DFT results

With r2SCAN, we obtain for CaHfZrN3 (P3m1) a density of 7.69 g/cm³, an energy above competing phases of 8 meV/atom, a cohesive energy of 6.61 eV/atom and a states at Fermi level of 0.17 per eV per atom.

With Boltzmann equation in PET-OMat, on a structure that the potential relaxed and DFT didn't, we obtain for AlMoO3 (P63/mmc) (temperature: 300) (remark: without scattering by spins) a mean lattice thermal conductivity at 300 K by the Boltzmann equation in a learned potential of 55.28 W/(m K), a lattice thermal conductivity in its best direction at 300 K by the Boltzmann equation in a learned potential of 63.66 W/(m K), a lattice thermal conductivity in its worst direction at 300 K by the Boltzmann equation in a learned potential of 38.52 W/(m K), a ratio of the best direction's lattice thermal conductivity to the worst's at 300 K by the Boltzmann equation in a learned potential of 1.65, a mean lattice thermal conductivity with one isotope of each element at 300 K by the Boltzmann equation in a learned potential of 59.23 W/(m K) and a lattice thermal conductivity along a at 300 K by the Boltzmann equation in a learned potential of 63.66 W/(m K).

Calculations on Sr3PdO4 (Pbam) with r2SCAN yield a formation energy of -2.29 eV per atom.

Calculations on the (10-14) surface of TiMoC2 (R-3m) with r2SCAN yield a work function of 3.88 eV.

Calculations on Cs2PdC2 (P-3m1) (temperature: 300) with r²SCAN+rVV10 yield a lattice thermal conductivity along c at 300 K by the Boltzmann equation in r2SCAN of 12.58 W/(m K).

Calculations on Cs2GeSbS4I (P21) with r²SCAN+rVV10 yield a density of 3.93 g/cm³, an energy above competing phases of 12 meV/atom and a cohesive energy of 3.42 eV/atom.

With Meep, on r²SCAN with the gap of HSE06, we obtain for half-Heusler HfRhSb a wire-grid extinction ratio at 365 nm of 53.0 dB and a wire-grid transmittance at 365 nm of 55 %.

With r²SCAN+rVV10, we obtain for the (010) surface of CuMgHg2GaTe5 (C2221) a surface energy of 0.27 J/m².

Calculations on V5MoN6 (P-62m) with r2SCAN yield a bulk modulus of 360 GPa.

Calculations on LuTiO3 (Pnma) with r²SCAN+U yield a formation energy of -3.56 eV per atom.

Calculations on CuGe (Cmcm) with r2SCAN yield a density of 7.36 g/cm³, a cohesive energy of 3.69 eV/atom and a states at Fermi level of 0.297 per eV per atom.

With r²SCAN+rVV10, we obtain for La4O4(O2)3 (C2/m) (spin-unpolarized) a volume of 14.8 Å³ per atom.

Calculations on AlBS3 (Cc) with HSE06 yield a computed band gap of 3.52 eV.

Calculations on the (0001) surface of NaAg3Cu12O8 (R-3m) with r²SCAN+U yield an ionization potential of 5.38 eV.

Calculations on InGaAl2Sb4 (I-4) (temperature: 300) with Boltzmann equation in r²SCAN+rVV10 yield a mean lattice thermal conductivity at 300 K by the Boltzmann equation in r2SCAN of 18.83 W/(m K), a lattice thermal conductivity in its worst direction at 300 K by the Boltzmann equation in r2SCAN of 17.21 W/(m K), a ratio of the best direction's lattice thermal conductivity to the worst's at 300 K by the Boltzmann equation in r2SCAN of 1.14, a mean width of the phonons, as a share of their frequency, at 300 K by the Boltzmann equation in r2SCAN of 0.50 % and a share of the lattice thermal conductivity that is tunnelling between modes at 300 K by the Boltzmann equation in r2SCAN of 0.30 %.

With r²SCAN+D4, we obtain for HfPo (P4/nmm) (remark: the magnetic order is undecided) a largest atomic moment of 0.05 μB, a magnetisation of 0.01 T and a size of the spin polarisation at Fermi level of 20 %.